the (015) Mo₂MnB₄ surface [Immm, no. 71] was studied in r2SCAN meta-GGA, where its γ_surf equals 2.21 J m-2.